Calculated properties

compound & space group & measured & theory & result \\
\hline
elpasolite K2LiAlF6 & Fm-3m & - & DFT (PBE) & isotropic aggregate V$_{P}$ 5.152 km s⁻¹; v$_{t}$ (polycrystal) 2.764 km s⁻¹; Θ$_{D}$ (elastic) 394.0 K \\
FeCo & #74 & FeCo (Pm-3m): ordered moment 2.9 μB (for Fe, ordered alloy, neutron diffraction and magnetometer) & DFT (r2SCAN) & D(E) averaged from about 0.2 eV below to about 0.2 eV above E$_{F}$ 0.467 states/eV per atom; average band velocity magnitude at E$_{F}$ 5.362 10⁵ m/s; spin polarisation of the electronic states near the Fermi level -44.81 %; maximum atom-resolved spin moment 2.901 μ_B \\
Ga$_{4}$NAs$_{2}$Sb & #25 & - & DFT (PBEsol) & D(E) averaged from about 0.4 eV below to about 0.4 eV above E$_{F}$ 0.095 states/eV per atom \\
ordered WSe$_{1.5}$Te$_{0.5}$ & #12 & - & PBE+D3(BJ) & mean interlayer distance 6.552 Å \\